Simulation summary

compound  symmetry  case  functional  remark  result
GaNbF$_6$  Fm$\bar{3}$m, no. 225  -  AM05  -  minimum optical phonon frequency ω$_{min}$ at the Γ point (imaginary modes negative) 26.67 cm^-1
AgHS  Aem2, no. 39  +1.5% biaxial strain in the (100) plane  LDA  doubtful: it relaxed to a cell whose proportions differ from the given one's by over 8%  minimum optical phonon frequency ω$_{min}$ at the Γ point (imaginary modes negative) 51.34 cm^-1
ZnPSeS$_2$  C2/m, no. 12  -  r2SCAN+D3(BJ)  -  minimum optical phonon frequency ω$_{min}$ at the Γ point (imaginary modes negative) 52.28 cm^-1
K$_2$Li$_2$SeTe  P4mm, no. 99  -2.4% uniaxial strain along [110]  HISS  -  minimum optical phonon frequency ω$_{min}$ at the Γ point (imaginary modes negative) 80.06 cm^-1
Ge$_2$STe  R3m, no. 160  -  LDA  -  minimum optical phonon frequency ω$_{min}$ at the Γ point (imaginary modes negative) 58.79 cm^-1
AgInGeSe$_4$  I$\bar{4}$, no. 82  +1.5% uniaxial strain along [001], other dimensions held  GGA-PBEsol  -  minimum optical phonon frequency ω$_{min}$ at the Γ point (imaginary modes negative) 48.59 cm^-1
LaTaO$_4$  I4$_1$/a, no. 88  -  PET-OMat-S (machine-learned potential)  -  minimum optical phonon frequency ω$_{min}$ at the Γ point (imaginary modes negative) 66.64 cm^-1
NbAg4  I4/m  -3% biaxial strain in the (001) plane  PET-OMAD-S (machine-learned potential)  -  minimum optical phonon frequency ω$_{min}$ at the Γ point (imaginary modes negative) 120.0 cm^-1
ReO3-type TiF$_3$  -  -  PBEsol+U  -  minimum optical phonon frequency ω$_{min}$ at the Γ point (imaginary modes negative) 185.9 cm^-1
SrMgCu$_2$Cd$_2$  P$\bar{3}$m1, no. 164  -  HSE12s  -  minimum optical phonon frequency ω$_{min}$ at the Γ point (imaginary modes negative) 58.37 cm^-1
Hf2PSe2  R-3m  -  HSE06+D3(BJ)  -  minimum optical phonon frequency ω$_{min}$ at the Γ point (imaginary modes negative) 81.08 cm^-1
LaCu$_5$  F$\bar{4}$3m, no. 216  -  PET-OMat-S (machine-learned potential)  -  minimum optical phonon frequency ω$_{min}$ at the Γ point (imaginary modes negative) 77.43 cm^-1
CoPt$_3$  Pm$\bar{3}$m, no. 221  +3% biaxial strain in the (001) plane  GGA-PBEsol  -  minimum optical phonon frequency ω$_{min}$ at the Γ point (imaginary modes negative) 94.80 cm^-1
Ba$_3$MoO$_6$  C2/m, no. 12  -  r2SCAN+D3(BJ)  -  minimum optical phonon frequency ω$_{min}$ at the Γ point (imaginary modes negative) 70.09 cm^-1; mean clamped-ion dielectric constant 4.487; n$_{avg}$ (long-wavelength limit, mean over directions) 2.118
monoclinic Ag$_2$CO$_3$  -  -0.75% biaxial strain in the (010) plane  PET-OMat-S+D3(BJ) (machine-learned potential)  -  minimum optical phonon frequency ω$_{min}$ at the Γ point (imaginary modes negative) 20.38 cm^-1
RbCeS$_2$  R$\bar{3}$m, no. 166  +2.4% uniaxial strain along [1-100]  r²SCAN  -  minimum optical phonon frequency ω$_{min}$ at the Γ point (imaginary modes negative) 68.49 cm^-1
Be$_2$Zn$_3$CdSe$_4$Te$_2$  P1, no. 1  -  r²SCAN  -  minimum optical phonon frequency ω$_{min}$ at the Γ point (imaginary modes negative) 50.20 cm^-1; mean clamped-ion dielectric constant 6.675; n$_{avg}$ (long-wavelength limit, mean over directions) 2.583
LaLu$_3$O$_6$  Pmn2$_1$, no. 31  +1% biaxial strain in the (100) plane  r²SCAN  -  minimum optical phonon frequency ω$_{min}$ at the Γ point (imaginary modes negative) 46.42 cm^-1; mean clamped-ion dielectric constant 4.551; n$_{avg}$ (long-wavelength limit, mean over directions) 2.133
CoPd$_7$  I4/mmm, no. 139  -  EAM (force field)  -  minimum optical phonon frequency ω$_{min}$ at the Γ point (imaginary modes negative) 98.61 cm^-1
Hf$_2$N  I4$_1$/amd, no. 141  on the lattice of Ti2N  GGA-PBEsol  -  minimum optical phonon frequency ω$_{min}$ at the Γ point (imaginary modes negative) 151.2 cm^-1
Ta2PtPd  Cmmm  +1% biaxial strain in the (001) plane  HSEsol  -  minimum optical phonon frequency ω$_{min}$ at the Γ point (imaginary modes negative) 57.31 cm^-1
CsRbAu$_2$O$_4$  Amm2, no. 38  at 3 GPa  AM05  -  minimum optical phonon frequency ω$_{min}$ at the Γ point (imaginary modes negative) 50.48 cm^-1
BiAsSe  C2/m, no. 12  at 1 GPa  BEEF-vdW  -  minimum optical phonon frequency ω$_{min}$ at the Γ point (imaginary modes negative) -29.68 cm^-1
InAlPAs  Pmm2, no. 25  -  GGA-PBEsol  -  minimum optical phonon frequency ω$_{min}$ at the Γ point (imaginary modes negative) 76.88 cm^-1; orientation-averaged phonon thermal conductivity at 300 K 25.00 W m-1 K-1; mean phonon thermal conductivity κ$_{ph}$ at 300 K, excluding phonon-isotope scattering 25.06 W m-1 K-1